Computed values

formula & symmetry & system & lab value & functional & remark & net magnetic moment μ [μ_B/atom] \\
\hline
pyrochlore Lu$_{2}$V$_{2}$O$_{7}$ & Fd-3m & in the ferromagnetic phase & Lu2V2O7 (pyrochlore, Fd-3m): saturation moment per atom = 0.169 μB (4.2 K) & DFT-HSE06 & - & 0.18 \\
TaRuNi$_{4}$ & F-43m & - & - & DFT (LDA) & - & 0.17 \\
KLa2MnO5 & Immm & spins 120° spiral & - & DFT-PBEsol & - & 0.00 \\
MgHf$_{2}$Ni$_{9}$ & P4/mmm & (001) plane strained biaxially by +2.4%, remaining dimensions unchanged & - & DFT-PBEsol & - & 0.07 \\
HfFe$_{2}$Pd$_{9}$ & P4/mmm & +1% equibiaxial strain in (110) & - & DFT-PBEsol & - & 0.72 \\
L10 MnRh & - & fixed VRh cell & - & DFT-PBEsol & - & 1.44 \\
RuNiF$_{6}$ & R-3 & fixed FeNiF$_{6}$ cell & - & MS-PBEl & - & 0.50 \\
RuCo$_{3}$GeSi$_{3}$ & R3 & -1% equibiaxial strain in (0001) & - & AM05 & doubtful: the smearing may have much effect on the result & 0.00 \\
Co$_{5}$Ni$_{2}$Si$_{2}$Ge$_{2}$ & P3m1 & +2% [11-20] uniaxial strain, lateral dimensions fixed & - & DFT-PBEsol & - & 0.09 \\
Fe$_{2}$Co$_{3}$Cu$_{3}$ & P-4m2 & [110] axis strained uniaxially by +2% & - & DFT-PBEsol & - & 1.27 \\
Pr$_{2}$O$_{2}$S (praseodymium oxysulfide) & P-3m1 & +1.5% equibiaxial strain in (11-20) & - & DFT-PBEsol & - & 0.80 \\
PtNO2F6 & Cmmm & at 8 GPa & - & r2SCAN+D3(BJ) & - & 0.10 \\